Calculated properties

- gaseous dimethyl sulfide (Me2S), S atom (bonded to 2 C), isolated molecule: all-electron r²SCAN ΔSCF on r²SCAN+rVV10 geometries S 2p3/2 binding energy shift relative to S bonded to 2 H in gas-phase H2S -1.28 eV